Calculated properties

formula, space group, method, result
H₂NaP, Imm2, "at 0 K, r²SCAN", maximum r_ij^S 10.38 pm/V; highest clamped EO figure of merit n³r 68.1 pm/V; maximum clamped electro-optic figure of merit n³r/ε (ε along the field) 5.26 pm/V
Al₂I₈Pb, P2/c, HSE06, calculated smallest valence-to-conduction band separation at the same k-point 3.75 eV
AlMgPt, P4/nmm, r2SCAN, volume 17.5 A^3/atom
O₄SbV, C2/c, HSE06, calculated smallest valence-to-conduction band separation at the same k-point 2.94 eV